{"compound": "hexagonal BN", "system": "missing B atom next to O replacing N (VB–ON), at the measured lattice, charge -1, spin 1/2, about C2v symmetry, nucleus: N with 2 B at 1.39 to 1.40 Å, with the most spin, mean of 2 alike", "method": "r2SCAN on HSE06 geometries", "quadrupole coupling eQVzz/h of ¹⁴N [MHz]": -0.79, "net spin on the atom (in its Voronoi cell) [electrons]": 0.442}
{"compound": "2H-AlN", "system": "S replacing N next to Ga replacing Al (SN–GaAl), charge 0, spin 1/2, about Cs symmetry, nucleus: N with 4 Al at 1.86 to 1.90 Å, 3.21 Å from the atom with the most spin", "method": "r2SCAN on HSE06 geometries", "quadrupole coupling eQVzz/h of ¹⁴N [MHz]": -0.18, "net spin on the atom (in its Voronoi cell) [electrons]": 0.047}
{"compound": "sinoite (Si2N2O)", "system": "Bi replacing Si (BiSi), charge -2, spin 1/2, about C1 symmetry, nucleus: N with 2 Si at 1.64 Å, 2.65 Å from the atom with the most spin", "method": "r2SCAN on HSE06 geometries", "remark": "this charge is never the stable one; the sign means little, as η is near 1", "quadrupole coupling eQVzz/h of ¹⁴N [MHz]": -1.09}
{"compound": "wurtzite GaN", "system": "F interstitial defect next to Mn replacing Ga (F(i)–Mn(Ga)), charge -1, spin 2, about Cs symmetry, nucleus: N with 1 Mn at 1.95 Å and 3 Ga at 1.95 to 1.96 Å, 1.95 Å from the atom with the most spin", "method": "r2SCAN on HSE06 geometries", "quadrupole coupling eQVzz/h of ¹⁴N [MHz]": -0.35, "net spin on the atom (in its Voronoi cell) [electrons]": 0.000}
{"compound": "beta-Si3N4", "space_group": "P63/m", "system": "Cd on Si's site, charge -1, spin 1/2, about Cs symmetry, nucleus: N with 2 Si at 1.73 Å and 1 Cd at 2.14 Å, with the most spin", "method": "r2SCAN on HSE06 geometries", "quadrupole coupling eQVzz/h of ¹⁴N [MHz]": 4.33, "net spin on the atom (in its Voronoi cell) [electrons]": 0.694}